Computed values

HSE06 gives the Sn₂ZnHf₆(10-10) surface (P-62m) (6.6 Å thin film) (remark: doubtful: it includes the strain energy of another functional's geometry) a surface energy of 2.02 J/m2.

rVV10 predicts that 4H-elemental silver (P6₃/mmc) has a density of states within about 0.2 eV of the Fermi level of 0.278 states/eV per atom and a mean Fermi velocity of 13.57 10⁵ m/s.